Calculated properties

Task: estimate the r2SCAN meta-GGA result for a Ga atom (bonded to 4 O; 3.28 Å from the defect) at an O vacancy holding one H (charge +1; as H on metal; the missing O was bonded to 1 In and 2 Ga; nearest metals Ga at 1.7 Å, In at 2.7 Å, Ga at 2.9 Å, Ga at 3.0 Å and Zn at 3.1 Å) in a-In–Ga–Zn–O with cation ratio In:Ga:Zn = 1:2:1 (remark: such values missed their lab check; a learned potential made the glass).
Answer: ⁷¹Ga quadrupole coupling constant (C_Q) 17.6 MHz and electric field gradient asymmetry parameter 0.59

Task: estimate the r²SCAN+rVV10 result for ZrO2:Sn (6.25 cat%) in the monoclinic P21/c phase (in-plane cell vectors of the polar phase's (001) plane scaled by 0% biaxial strain, own orientation of lowest energy, one special quasi-random Zr30Sn2O64 cell).
Answer: density 5.965 g/cm³ and effective IR-active phonon frequency 348 cm⁻¹